Simulation summary

crystal & case & theory & remark & result \\
\hline
InGaZnO$_4$ in the amorphous state & O atom (bonded to 2 In, 1 Ga and 1 Zn; 3.42 Å from the defect) at interstitial H (charge -1; as H on metal; nearest metals In at 1.8 Å, In at 1.9 Å, Ga at 3.1 Å, Ga at 3.2 Å and Zn at 3.4 Å) & HSE06 on r²SCAN geometries & such values missed their lab check; a learned potential made the glass; usually not the lowest form at this charge; includes a lasting rearrangement of the glass & oxygen-17 quadrupolar coupling C_Q -3.23 MHz \\
a-In–Ga–Zn–O with cation ratio In:Ga:Zn = 1:1:2 & O atom (bonded to 3 In; 3.33 Å from the defect) at an O vacancy (charge +2; the missing O was bonded to 1 In, 1 Ga and 2 Zn; nearest metals Zn at 2.4 Å, In at 2.4 Å, Zn at 2.6 Å, Ga at 2.8 Å and Ga at 3.6 Å) & LAK on r²SCAN geometries & such values missed their lab check; a learned potential made the glass; includes a lasting rearrangement of the glass & oxygen-17 quadrupolar coupling C_Q 2.83 MHz \\
a-In–Ga–Zn–O with cation ratio In:Ga:Zn = 4:1:1 & O atom (bonded to 4 In at 2.15 to 2.21 Å), defect-free, melt-quenched sample 4 & DFT (r2SCAN) & such values missed their lab check; a learned potential made the glass & oxygen-17 quadrupolar coupling C_Q 2.16 MHz; electric-field-gradient (EFG) asymmetry η 0.41 \\
amorphous In-Ga-Zn oxide (In:Ga:Zn = 1:3:6) & O atom (bonded to 1 In, 1 Ga and 2 Zn; 3.47 Å from the defect) at an O vacancy holding one H (charge +1; as H on metal; the missing O was bonded to 2 In, 1 Ga and 1 Zn; nearest metals In at 1.8 Å, Zn at 2.2 Å, Ga at 2.2 Å, In at 2.5 Å and Zn at 3.4 Å) & HSE06 on r²SCAN geometries & such values missed their lab check; a learned potential made the glass; includes a lasting rearrangement of the glass & oxygen-17 quadrupolar coupling C_Q -2.70 MHz \\
amorphous In-Ga-Zn oxide (In:Ga:Zn = 2:2:1) & O atom (bonded to 2 In, 1 Ga and 1 Zn at 1.92 to 2.19 Å), defect-free, quenched sample 5 & r²SCAN with semicore states & such values missed their lab check; a learned potential made the glass; the sign means little, as η is near 1 & oxygen-17 quadrupolar coupling C_Q 1.86 MHz \\
a-In–Ga–Zn–O with cation ratio In:Ga:Zn = 5:1:6 & O atom (bonded to 2 In and 1 Zn; 3.16 Å from the defect) at an O vacancy holding one H (charge -1; as H on metal; the missing O was bonded to 1 In, 1 Ga and 2 Zn; nearest metals Zn at 2.0 Å, In at 2.1 Å, Zn at 2.3 Å, Ga at 2.4 Å and Zn at 2.9 Å) & HSE06 on r²SCAN geometries & such values missed their lab check; a learned potential made the glass; it may ionize in a larger cell; metals trap two of the electrons, and in HSE06 such forms are almost never as stable as charge +1 & oxygen-17 quadrupolar coupling C_Q 4.28 MHz \\
amorphous In-Ga-O with In:Ga = 2:1 & O atom (bonded to 4 In; 3.60 Å from the defect) at an O vacancy (charge 0; the missing O was bonded to 3 In and 1 Ga; nearest metals In at 1.7 Å, In at 2.0 Å, Ga at 2.2 Å, In at 2.7 Å and Ga at 3.3 Å) & LAK on r²SCAN geometries & such values missed their lab check; a learned potential made the glass; includes a lasting rearrangement of the glass & oxygen-17 quadrupolar coupling C_Q 2.01 MHz \\
amorphous In-Zn-O with In:Zn = 2:1 & O atom (bonded to 3 In and 1 Zn; 3.54 Å from the defect) at an O vacancy holding one H (charge -1; as H on metal; the missing O was bonded to 3 In and 1 Zn; nearest metals In at 1.8 Å, In at 2.0 Å, Zn at 2.1 Å, In at 3.2 Å and In at 3.4 Å) & HSE06 on r²SCAN geometries & such values missed their lab check; a learned potential made the glass; it may ionize in a larger cell; metals trap two of the electrons, and in HSE06 such forms are almost never as stable as charge +1; includes a lasting rearrangement of the glass & oxygen-17 quadrupolar coupling C_Q 3.95 MHz \\
a-In–Ga–Zn–O with cation ratio In:Ga:Zn = 2:1:1 & O atom (neighbours Ga at 1.84 Å (which has 3 O), Ga at 1.85 Å (4 O), In at 2.32 Å (5 O); 2.38 Å from the defect) at an O vacancy holding one H (charge -1; as H on metal; the missing O was bonded to 1 In, 1 Ga and 2 Zn; nearest metals In at 1.8 Å, Zn at 2.0 Å, Zn at 2.3 Å, Ga at 2.7 Å and Ga at 3.5 Å) & HSE06 on r²SCAN geometries & such values missed their lab check; a learned potential made the glass; it may ionize in a larger cell; metals trap two of the electrons, and in HSE06 such forms are almost never as stable as charge +1 & oxygen-17 quadrupolar coupling C_Q 4.42 MHz; electric-field-gradient (EFG) asymmetry η 0.48 \\
a-In–Ga–Zn–O with cation ratio In:Ga:Zn = 3:1:1 & O atom (bonded to 3 In at 2.06 to 2.15 Å) (the higher in coupling of 2 such), defect-free, melt-quenched sample 1 & r²SCAN with semicore states & such values missed their lab check; a learned potential made the glass & oxygen-17 quadrupolar coupling C_Q 4.18 MHz \\
a-In–Ga–Zn–O with cation ratio In:Ga:Zn = 3:2:1 & O atom (bonded to 3 In and 1 Ga; 3.95 Å from the defect) at an O vacancy (charge 0; the missing O was bonded to 3 In and 1 Ga; nearest metals In at 1.4 Å, Ga at 2.1 Å, In at 2.3 Å, In at 2.6 Å and Zn at 3.3 Å) & HSE06 on r²SCAN geometries & such values missed their lab check; a learned potential made the glass; it may ionize in a larger cell & oxygen-17 quadrupolar coupling C_Q 2.05 MHz \\
a-In–Ga–Zn–O with cation ratio In:Ga:Zn = 5:1:3 & O atom (bonded to 3 In; 2.91 Å from the defect) at an O vacancy holding one H (charge +1; as H on metal; the missing O was bonded to 2 In, 1 Ga and 1 Zn; nearest metals In at 2.0 Å, In at 2.2 Å, Zn at 2.5 Å, Ga at 2.8 Å and Zn at 3.6 Å) & LAK on r²SCAN geometries & such values missed their lab check; a learned potential made the glass; the structure isn't a minimum in HSE06 & oxygen-17 quadrupolar coupling C_Q 4.53 MHz \\
amorphous Ga-Zn-O with Ga:Zn = 1:2 & O atom (bonded to 2 Ga and 1 Zn; 2.46 Å from the defect) at an O vacancy holding one H (charge -1; as H on metal; the missing O was bonded to 1 Ga and 3 Zn; nearest metals Zn at 1.5 Å, Zn at 1.6 Å, Zn at 1.8 Å, Zn at 2.0 Å and Zn at 3.3 Å) & DFT (r2SCAN) & such values missed their lab check; a learned potential made the glass; metals trap two of the electrons, and in HSE06 such forms are almost never as stable as charge +1 & oxygen-17 quadrupolar coupling C_Q -4.56 MHz; electric-field-gradient (EFG) asymmetry η 0.84 \\
amorphous In-Ga-O with In:Ga = 1:2 & O atom (bonded to 3 Ga; to 2 In and 2 Ga without the defect; 2.80 Å from the defect) at interstitial H (charge -1; as a hydroxyl; nearest metals Ga at 2.5 Å, In at 2.6 Å, Ga at 2.7 Å, In at 2.7 Å and In at 3.5 Å) & DFT (r2SCAN) & such values missed their lab check; a learned potential made the glass; metals trap two of the electrons, and in HSE06 such forms are almost never as stable as charge +1; includes a lasting rearrangement of the glass & oxygen-17 quadrupolar coupling C_Q 4.93 MHz; electric-field-gradient (EFG) asymmetry η 0.31 \\
a-In–Ga–Zn–O with cation ratio In:Ga:Zn = 1:4:1 & O atom (bonded to 2 Ga and 1 Zn at 1.87 to 2.04 Å), defect-free, melt-quenched sample 2 & DFT (r2SCAN) & such values missed their lab check; a learned potential made the glass & oxygen-17 quadrupolar coupling C_Q 5.78 MHz; electric-field-gradient (EFG) asymmetry η 0.27 \\
amorphous In-Zn oxide (In:Zn = 1:2) & O atom (bonded to 1 In and 3 Zn; 3.72 Å from the defect) at an O vacancy (charge 0; the missing O was bonded to 3 In and 1 Zn; nearest metals In at 1.2 Å, Zn at 2.1 Å, In at 2.3 Å, In at 3.1 Å and In at 3.2 Å) & HSE06 on r²SCAN geometries & such values missed their lab check; a learned potential made the glass; the structure isn't a minimum in HSE06; the sign means little, as η is near 1 & oxygen-17 quadrupolar coupling C_Q -1.90 MHz \\
amorphous In-Ga-Zn oxide (In:Ga:Zn = 1:3:2) & O atom (bonded to 1 In and 2 Ga at 1.85 to 2.23 Å), defect-free, quenched sample 2 & LAK on r²SCAN geometries & such values missed their lab check; a learned potential made the glass & oxygen-17 quadrupolar coupling C_Q 4.50 MHz \\
a-In–Ga–Zn–O with cation ratio In:Ga:Zn = 4:2:3 & O atom (bonded to 1 In, 1 Ga and 1 Zn; 3.17 Å from the defect) at an O vacancy (charge 0; the missing O was bonded to 1 In, 1 Ga and 1 Zn; nearest metals In at 1.4 Å, Zn at 1.9 Å, Zn at 2.7 Å, Ga at 3.1 Å and In at 3.4 Å) & HSE06 on r²SCAN geometries & such values missed their lab check; a learned potential made the glass & oxygen-17 quadrupolar coupling C_Q 4.58 MHz \\
amorphous In-Zn-O with In:Zn = 1:3 & O atom (bonded to 1 In and 2 Zn at 1.98 to 2.08 Å), defect-free, melt-quenched sample 1 & HSE06 on r²SCAN geometries & such values missed their lab check; a learned potential made the glass & oxygen-17 quadrupolar coupling C_Q 2.53 MHz \\
In$_2$O$_3$ in the amorphous state & O atom (bonded to 4 In; 2.66 Å from the defect) at interstitial H (charge -1; as H on metal; nearest metals In at 1.9 Å, In at 2.0 Å, In at 2.9 Å, In at 3.0 Å and In at 3.2 Å) & DFT (r2SCAN) & such values missed their lab check; a learned potential made the glass; usually not the lowest form at this charge; the sign means little, as η is near 1 & oxygen-17 quadrupolar coupling C_Q 1.88 MHz; electric-field-gradient (EFG) asymmetry η 0.92 \\